We ran r2SCAN with HSE06 band edges on the O vacancy in β-zinc pyrophosphate (#12) (Wyckoff 8j, (x, y, z) = (0.22, 0.15, 0.22), defect E_f minimized over growth conditions) (remark: further charges may be stable) and found that its defect formation energy at the valence band maximum (q = +2) is -4.62 eV, its defect formation energy at the valence band maximum (q = +1) is -0.95 eV and its defect formation energy at the valence band maximum (q = 0) is 1.31 eV.

We ran r2SCAN+rVV10 with HSE06 band edges on the S vacancy in SnGeS3 (#14) (4e site at (0.05, 0.68, 0.92), most favorable growth conditions for the defect) (remark: further charges may be stable) and found that its defect formation energy at the valence band maximum (q = 0) is 0.64 eV.

When Pm substituting for Sb in GST124 (#160) (Wyck. 3a, frac. coords. 0 0 0.48, most defect-favoring growth limit) is calculated with r2SCAN+rVV10 with HSE06 band edges, the defect formation energy at the valence band maximum (q = 0) is 0.56 eV.

When Zn on Sb's site in CaZn2Sb2 (P-3m1) (in the growth that favours it most) is calculated with r2SCAN+rVV10 with HSE06 band edges, the defect formation energy at the valence band maximum (q = 0) is 1.85 eV, the defect formation energy at the valence band maximum (q = -1) is 1.86 eV, the defect formation energy at the valence band maximum (q = -2) is 2.31 eV and the defect formation energy at the valence band maximum (q = -3) is 2.88 eV.

When the Si vacancy in CaMg3SiN4 (#88) (growth conditions giving the lowest defect formation energy) is calculated with r2SCAN with HSE06 band edges (remark: further charges may be stable), the defect formation energy at the valence band maximum (q = -2) is 10.89 eV, the defect formation energy at the valence band maximum (q = -3) is 12.93 eV and the defect formation energy at the valence band maximum (q = -4) is 15.54 eV.

We ran r2SCAN with HSE06 band edges on the Ga vacancy in CuAu-ordered GaAlAs2 (growth conditions giving the lowest defect formation energy) (remark: further charges may be stable) and found that its defect formation energy at the valence band maximum (q = +1) is 2.67 eV, its defect formation energy at the valence band maximum (q = -1) is 3.83 eV, its defect formation energy at the valence band maximum (q = -2) is 4.42 eV and its defect formation energy at the valence band maximum (q = -3) is 5.58 eV.

We ran r2SCAN with HSE06 band edges on S on B's site in AgHg2BS4 (Pmn21) (in the growth that favours it most) (remark: further charges may be stable) and found that its defect formation energy at the valence band maximum (q = +3) is 0.70 eV, its defect formation energy at the valence band maximum (q = +2) is 1.19 eV, its defect formation energy at the valence band maximum (q = +1) is 1.69 eV, its defect formation energy at the valence band maximum (q = 0) is 2.60 eV and its defect formation energy at the valence band maximum (q = -1) is 3.65 eV.

When O substituting for N in LiBeN (#14) (growth conditions giving the lowest defect formation energy) is calculated with r2SCAN with HSE06 band edges, the defect formation energy at the valence band maximum (q = +1) is -1.96 eV.

We ran r2SCAN+rVV10 with HSE06 band edges on Cl substituting for Se in InGeSe (#166) (growth conditions giving the lowest defect formation energy) and found that its defect formation energy at the valence band maximum (q = +1) is 0.26 eV, its defect formation energy at the valence band maximum (q = 0) is 1.00 eV and its defect formation energy at the valence band maximum (q = -1) is 2.01 eV.

When Si on B's site in KBH4 (P42/nmc) (in equilibrium with the phases into which the crystal would decompose) is calculated with r2SCAN with HSE06 band edges, the defect formation energy at the valence band maximum (q = +1) is -2.15 eV, the defect formation energy at the valence band maximum (q = 0) is 2.98 eV and the defect formation energy at the valence band maximum (q = -1) is 8.51 eV.

We ran r2SCAN+rVV10 with HSE06 band edges on an In antisite on the P site in Sr3In2P4 (#58) (4g position, fractional coordinates 0.25, 0.83, 0, growth environment where the defect forms most readily) and found that its defect formation energy at the valence band maximum (q = -2) is 4.15 eV.

We ran r2SCAN with HSE06 band edges on the As vacancy in LaYZn2As2O2 (#99) (Wyck. 1a, frac. coords. 0 0 0.46, most defect-favoring growth limit) and found that its defect formation energy at the valence band maximum (q = +1) is 0.55 eV, its defect formation energy at the valence band maximum (q = 0) is 1.66 eV, its defect formation energy at the valence band maximum (q = -1) is 2.83 eV, its defect formation energy at the valence band maximum (q = -2) is 4.03 eV and its defect formation energy at the valence band maximum (q = -3) is 5.38 eV.

We ran r2SCAN with HSE06 band edges on As vacancy in BeAs2 (C2/c) (site 4e at 0 0.07 0.25, in the growth that favours it most) (remark: further charges may be stable) and found that its defect formation energy at the valence band maximum (q = +1) is 2.08 eV and its defect formation energy at the valence band maximum (q = 0) is 2.62 eV.

When a Cu antisite on the Al site in AgCuAl2S4 (#121) (growth conditions giving the lowest defect formation energy) is calculated with r2SCAN with HSE06 band edges, the defect formation energy at the valence band maximum (q = +2) is 0.59 eV, the defect formation energy at the valence band maximum (q = +1) is 1.20 eV, the defect formation energy at the valence band maximum (q = 0) is 0.97 eV, the defect formation energy at the valence band maximum (q = -1) is 1.28 eV and the defect formation energy at the valence band maximum (q = -2) is 2.87 eV.

When F substituting for Te in potassium tritelluride (#62) (Wyckoff 4c, x = 0.24, y = 0.25, z = 0.79, in the chemical potential limit that most favors the defect) is calculated with r2SCAN+rVV10 with HSE06 band edges, the defect formation energy at the valence band maximum (q = +1) is 1.17 eV, the defect formation energy at the valence band maximum (q = 0) is 1.46 eV, the defect formation energy at the valence band maximum (q = -1) is 2.03 eV, the defect formation energy at the valence band maximum (q = -2) is 3.42 eV and the defect formation energy at the valence band maximum (q = -3) is 4.84 eV.

When interstitial S in β-HgS (F-43m) (in the growth that favours it most) is calculated with r2SCAN+rVV10 with HSE06 band edges (remark: further charges may be stable), the defect formation energy at the valence band maximum (q = 0) is 1.04 eV.

When Si substituting for B in RbNa2BO3 (#59) (growth conditions giving the lowest defect formation energy) is calculated with r2SCAN with HSE06 band edges, the defect formation energy at the valence band maximum (q = +1) is -0.61 eV, the defect formation energy at the valence band maximum (q = 0) is 1.83 eV and the defect formation energy at the valence band maximum (q = -1) is 5.82 eV.

When a native Sr interstitial in Sr3Sc2O6 (#139) (growth conditions giving the lowest defect formation energy) is calculated with r2SCAN with HSE06 band edges (remark: further charges may be stable), the defect formation energy at the valence band maximum (q = +2) is -4.36 eV.

When O vacancy in La3Ga5SnO14 (P321) (site 6g at 0.08 0.23 0.76, in the growth that favours it most) is calculated with r2SCAN with HSE06 band edges (remark: further charges may be stable; By its imaginary polar vibration the perfect crystal would distort at 0 K, and these numbers are for the undistorted form), the defect formation energy at the valence band maximum (q = +2) is -4.45 eV, the defect formation energy at the valence band maximum (q = +1) is -1.09 eV and the defect formation energy at the valence band maximum (q = 0) is 1.56 eV.

We ran r2SCAN with HSE06 band edges on the Ti vacancy in β-bismuth tetratitanate (4i site at (0.12, 0, 0.53), under the growth conditions most favorable for the defect) (remark: By its imaginary polar vibration the perfect crystal would distort at 0 K, and these numbers are for the undistorted form) and found that its defect formation energy at the valence band maximum (q = +2) is 3.20 eV, its defect formation energy at the valence band maximum (q = +1) is 4.06 eV, its defect formation energy at the valence band maximum (q = 0) is 4.98 eV, its defect formation energy at the valence band maximum (q = -1) is 6.21 eV, its defect formation energy at the valence band maximum (q = -2) is 7.86 eV and its defect formation energy at the valence band maximum (q = -4) is 9.47 eV.

We ran r2SCAN with HSE06 band edges on interstitial H in GaAl4P5 (Imm2) (in the growth that favours it most) and found that its defect formation energy at the valence band maximum (q = +1) is 0.88 eV, its defect formation energy at the valence band maximum (q = 0) is 2.86 eV and its defect formation energy at the valence band maximum (q = -1) is 3.52 eV.

We ran r2SCAN with HSE06 band edges on a Sb antisite on the Ni site in AgNiSbS3 (#19) (growth conditions giving the lowest defect formation energy) (remark: further charges may be stable) and found that its defect formation energy at the valence band maximum (q = +1) is -0.32 eV.

We ran r2SCAN+rVV10 with HSE06 band edges on S on P's site in In4AsP3 (P-43m) (in the growth that favours it most) (remark: further charges may be stable) and found that its defect formation energy at the valence band maximum (q = +1) is -0.66 eV and its defect formation energy at the valence band maximum (q = 0) is 0.47 eV.

When an Al antisite on the Te site in chalcopyrite lithium aluminum telluride (growth conditions giving the lowest defect formation energy) is calculated with r2SCAN+rVV10 with HSE06 band edges (remark: further charges may be stable), the defect formation energy at the valence band maximum (q = -3) is 11.66 eV.